| Formula | Symmetry | Case | Method | Remark | Result |
|---|---|---|---|---|---|
| Mo$_3$TaTi$_2$ | #156 | (11$\bar{2}$0) surface, 6.8 Å film | EAM (force field) | - | γ$_{surf}$ 1.9 J/m² |
| V$_4$O$_3$F$_5$ | #44 | Ti substitutional on vanadium (next to 3 F and 3 O), 1 in 12 | DFT (PBEsol) | - | total magnetization of the cell 26 Bohr magnetons; largest atomic spin magnetic moment 1.976 Bohr magnetons |
| NbSeSI$_2$ | #2 | nanosheet, 1 layer | r²SCAN+D3(BJ) | - | conduction-band effective mass 0.95 m_e |
| ScZrCu4Ga2 | P-6m2 | neutral Cu vacancy (next to 4 Cu, 3 Ga, 3 Sc and 1 Zr), 32-atom cell, from the pure elements | DFT (PBEsol) | - | formation enthalpy 1.0 eV |
| Zr2AgAl | P4/mmm | neutral Zr-on-Ag antisite, 32-atom cell | DFT (PBEsol) | - | electronic DOS in a window of about ±0.4 eV centered on the Fermi energy 0.781 states/eV per atom |
| Pd$_3$RhAs$_8$ | #148 | - | DFT (PBEsol) | without LO-TO splitting | maximum zone-center phonon frequency (no LO-TO splitting) 260 1/cm |
| Rh$_3$Sr$_2$Sb$_4$ | #69 | (001) surface, 13.3 Å film | DFT (r2SCAN) | - | vacuum work function 3.6 eV |
| ordered Cd$_{0.4}$Hg$_{0.2}$Zn$_{0.4}$S | #8 | neutral Zn vacancy (site 1 of 2), 30-atom cell | PBEsol+D3 | doubtful: the moment doesn't fit the electron count, so bands are partly filled on this k-mesh | theoretical widest band gap in the vicinity of the Fermi level 1.131 eV; theoretical energy of the lowest unoccupied state relative to the highest occupied state 0.000 eV |
| GaZn$_2$Ir$_4$Ti | #123 | - | vdW-DF2 | - | electronic DOS in a window of about ±0.4 eV centered on the Fermi energy 0.263 states/eV per atom |
| AlCoTi | #107 | (100) surface, 5.6 Å film | DFT (PBEsol) | - | vacuum work function 3.9 eV |
| ordered In$_{0.4}$Al$_{0.6}$P | #5 | (100) surface, 13.3 Å film | hybrid DFT (HSE06) | - | theoretical E$_g$^dir 1.892 eV |
| BiPt$_4$Sb$_3$As$_4$ | #146 | - | hybrid DFT (HSE06) | doubtful: it includes the strain energy of another functional's geometry | formation energy referenced to the P213 phases of PtSbAs and PtBiAs 6.167 meV atom⁻¹ |